{"formula": "CdI2-type hafnium disulphide", "xc": "r2SCAN+D3(BJ)", "mean atomic volume [A^3/atom]": 22.4}